Simulation summary

[r2SCAN] tetragonal Ti2CN (I41/amd), Cd diffusion via vacancies, ordered alloy, substitutional on the Ti site, paired with a Ti vacancy (remark: this method missed its lab check): activation energy of diffusion at a fixed vacancy concentration = 4.17 eV